[DFT (PBEsol)] Rb2Sc2F4Br3Cl (#107), -4.5% isotropic strain within the (001) plane: strain energy per atom = 44.95 meV atom⁻¹, direction-averaged in-plane stress σip (positive for tension) = -7.181 GPa
[DFT (PBEsol)] ordered Al0.6Ga0.4Sb0.4As0.6 (#8), +1% isotropic strain within the (001) plane: strain energy per atom = 1.761 meV atom⁻¹, direction-averaged in-plane stress σip (positive for tension) = 1.115 GPa
[DFT (PBEsol)] PtGe2 (#58), +2% isotropic strain within the (001) plane (remark: doubtful): strain energy per atom = 11.87 meV atom⁻¹
[DFT (LDA)] 4H-SiC (#186), applied [0001]–[1-100] shear of +1.5%: strain energy per atom = 1.154 meV atom⁻¹, shear component of the stress tensor = 2.416 GPa
[rev-vdW-DF2] SiP (#166), -2% isotropic strain within the (0001) plane: strain energy per atom = 10.33 meV atom⁻¹, direction-averaged in-plane stress σip (positive for tension) = -4.161 GPa
[DFT (PBEsol)] AcBr2I (#63), +2% [010] uniaxial strain: strain energy per atom = 0.998 meV atom⁻¹, σ (uniaxial, tension positive) = 0.444 GPa
[DFT (PBEsol)] Cs2PbBr4 (#12), +2% isotropic strain within the (010) plane: strain energy per atom = 2.525 meV atom⁻¹, direction-averaged in-plane stress σip (positive for tension) = 0.513 GPa
[EAM (force field)] CoPdNi4 (#65), +2.25% isotropic strain within the (001) plane: strain energy per atom = 5.417 meV atom⁻¹, direction-averaged in-plane stress σip (positive for tension) = 3.021 GPa
[DFT (PBEsol)] HfSn3O8 (#115), -1.5% [001] uniaxial strain, lateral dimensions fixed: strain energy per atom = 2.056 meV atom⁻¹, σ (uniaxial, tension positive) = -3.192 GPa
[OFR2] Cs3K2AgSb2 (#166), -4.5% biaxial strain in (0001), no Poisson relaxation: strain energy per atom = 25.42 meV atom⁻¹, direction-averaged in-plane stress σip (positive for tension) = -2.503 GPa
[DFT (r2SCAN)] ordered MgS0.5Se0.5 (#115), -1.2% [001] uniaxial strain: strain energy per atom = 0.323 meV atom⁻¹, σ (uniaxial, tension positive) = -0.338 GPa
[PET-OMat-S+D3(BJ) (machine-learned potential)] ordered chalcopyrite ZnSnP2, +1.6% isotropic strain within the (100) plane: strain energy per atom = 3.597 meV atom⁻¹, direction-averaged in-plane stress σip (positive for tension) = 1.565 GPa